Computed values

Formula & Functional & Remark & Reaction energy for separately adsorbed reactants and products [eV] \\
\hline
Cl loss from cyclic CH(SiCl$_2$)CHCHCHCH* to cyclic CH(SiCl)CHCHCHCH* and adsorbed Cl on Si-terminated CoSi$_2$(111) & RPBE//rev-vdW-DF2 & not checked against measurements & 0.01 \\